{"formula": "gaseous 2-C5F8", "case": "name: octafluoro-2-pentyne", "xc": "r²SCAN-D4//ωB97X-D3(BJ)", "remark": "this method's mean absolute error is over its lab check's limit", "first vertical ionization energy [eV]": 11.85, "adiabatic electron affinity [eV]": 1.26}